[rVV10] CdSe4TeZn4 (R3m), (11-20) biaxial strain, ε_∥ = +1.6%, ε_⊥ = 0: computed band gap = 0.00 eV
[HSEsol] HP3-silicon disulfide, -4.5% [001] uniaxial strain: computed band gap = 4.22 eV
[DFT-LDA] MgPb2I6 (magnesium lead iodide) (C2/m): computed band gap = 2.19 eV
[HSE] Ba2CoAuN (P4/mmm): computed band gap = 0.00 eV
[PBEsol+DMFT] La2Rh3Au (R-3m), on the lattice of La2Rh3Ni: computed band gap = 0.00 eV
[HSE] Ba2LaTaO6 (R-3), +2.4% uniaxial strain along [1-100] (remark: doubtful: the cells may differ in a second way, such as a distortion that only some of them made, so their differences needn't come from the stated change): computed band gap = 5.05 eV
[rVV10] HfRePtSe6 (hafnium rhenium platinum selenide) (P3m1): computed band gap = 0.00 eV
[HSE] AlCMo3N (P-3m1): computed band gap = 0.00 eV
[MVS] MgCu2GeSe4 (I-42m), +3% uniaxial strain along [001], other dimensions held: computed band gap = 0.88 eV
[HSE12s] MgO6Si2Zn (I222): computed band gap = 6.23 eV
[HSE] Ga2GeMgN4 (I-42m), -0.5% [001] uniaxial strain: computed band gap = 3.44 eV
[HSE] AlRhF6 (aluminum rhodium fluoride) (R-3): computed band gap = 4.15 eV
[WC] HLuSe (P-6m2): computed band gap = 1.25 eV
[HSE] Cs2RbGaF6 (cesium rubidium gallium fluoride) (R-3): computed band gap = 8.55 eV
[HSE12s] Ca2P (calcium phosphide) (Pnnm): computed band gap = 0.00 eV
[HSE] Sr2CaZn intermetallic (P4mm): computed band gap = 0.00 eV